Computed values

scalar-relativistic CCSD(T) run on two-atom system of uncharged Lu and Ir in free space, lowest state identified, atoms colliding head-on, vs. initial relative kinetic energy (remark: not checked against measurements; less sure, as one determinant describes the pair poorly) finished: distance of closest approach r_0 at E = 300 eV = 0.977 angstrom
scalar-relativistic r2SCAN run on an isolated pair of neutral Bi atoms, lowest electronic state found, head-on collision, by centre-of-mass energy (remark: not checked against measurements) finished: distance of closest approach r_0 at E = 300 eV = 1.100 angstrom, distance of closest approach r_0 at E = 1000 eV = 0.835 angstrom, distance of closest approach r_0 at E = 3000 eV = 0.620 angstrom